Simulation summary

Mg8B5N10I (Imma, #74), point defect Ho_{Mg}, site 8i at 0.2 0.25 0.03, in the growth that favours it most by r2SCAN with HSE06 band edges (remark: further charges may be stable) → formation energy at the VBM for charge state +1 -1.62 eV, formation energy at the VBM for charge state -1 5.92 eV
RbNaZn2P2 (P-3m1, #164), point defect V_{P}, in the growth that favours it most by r2SCAN with HSE06 band edges (remark: further charges may be stable) → formation energy at the VBM for charge state +3 1.31 eV, formation energy at the VBM for charge state +2 1.30 eV, formation energy at the VBM for charge state +1 1.59 eV, formation energy at the VBM for charge state 0 2.80 eV, formation energy at the VBM for charge state -1 3.92 eV, formation energy at the VBM for charge state -2 5.13 eV
Ba3Ca2Si2N6 (C2/c, #15), point defect Li_{Ca}, in the growth that favours it most by r2SCAN with HSE06 band edges (remark: further charges may be stable) → formation energy at the VBM for charge state +1 2.48 eV, formation energy at the VBM for charge state 0 1.79 eV, formation energy at the VBM for charge state -1 2.20 eV
CuAlGeS4 (I-4, #82), point defect H_{i}, in the growth that favours it most by r2SCAN with HSE06 band edges → formation energy at the VBM for charge state +1 0.10 eV, formation energy at the VBM for charge state 0 2.20 eV, formation energy at the VBM for charge state -1 3.93 eV
orthorhombic LaGaO3 (Pnma), interstitial O, in the growth that favours it most by r2SCAN with HSE06 band edges (remark: further charges may be stable) → formation energy at the VBM for charge state 0 3.09 eV, formation energy at the VBM for charge state -1 6.40 eV, formation energy at the VBM for charge state -2 9.16 eV
Ca3ZrSi2O9 (P2_1/c, #14), point defect La_{Ca}, site 4e at 0.12 0.17 0.09, in the growth that favours it most by r2SCAN with HSE06 band edges → formation energy at the VBM for charge state +1 -3.96 eV, formation energy at the VBM for charge state 0 1.48 eV, formation energy at the VBM for charge state -1 7.18 eV, formation energy at the VBM for charge state -2 13.32 eV, formation energy at the VBM for charge state -3 19.94 eV
barylite-1O (BaBe2Si2O7), point defect Al_{Be}, in the growth that favours it most by r2SCAN with HSE06 band edges → formation energy at the VBM for charge state +1 -3.90 eV, formation energy at the VBM for charge state 0 2.81 eV, formation energy at the VBM for charge state -1 8.66 eV, formation energy at the VBM for charge state -2 16.36 eV, formation energy at the VBM for charge state -3 23.54 eV
Zn3BeTe4 (P-43m), Be vacancy, in the growth that favours it most by r2SCAN+rVV10 with HSE06 band edges (remark: further charges may be stable) → formation energy at the VBM for charge state -1 1.93 eV, formation energy at the VBM for charge state -2 2.51 eV
KBaYSi2O7 (P2_1/c, #14), point defect H_{i}, in the growth that favours it most by r2SCAN with HSE06 band edges → formation energy at the VBM for charge state +1 -1.67 eV, formation energy at the VBM for charge state 0 3.05 eV, formation energy at the VBM for charge state -1 6.26 eV
Ga7AlAs8 (F-43m, #216), point defect As_{i}, in the growth that favours it most by r2SCAN with HSE06 band edges → formation energy at the VBM for charge state +1 2.94 eV, formation energy at the VBM for charge state 0 3.65 eV, formation energy at the VBM for charge state -1 4.57 eV
La2SnS5 (Pbam, #55), point defect Sn_{i}, in the growth that favours it most by r2SCAN with HSE06 band edges (remark: further charges may be stable) → formation energy at the VBM for charge state +4 0.24 eV, formation energy at the VBM for charge state +3 0.22 eV, formation energy at the VBM for charge state +2 0.16 eV, formation energy at the VBM for charge state +1 0.74 eV, formation energy at the VBM for charge state 0 1.32 eV
calcium wolframate (CaWO4) (I4_1/a, #88), point defect H_{i}, in the growth that favours it most by r2SCAN with HSE06 band edges (remark: further charges may be stable) → formation energy at the VBM for charge state +1 -1.80 eV, formation energy at the VBM for charge state 0 2.42 eV, formation energy at the VBM for charge state -1 6.57 eV